Calculated properties

LiCu (space group P4/mmm) by DFT-LDA (remark: doubtful: it includes the strain energy of another functional's geometry) → mixing energy relative to Li and Cu in the Fm3̄m structure 39.43 meV/atom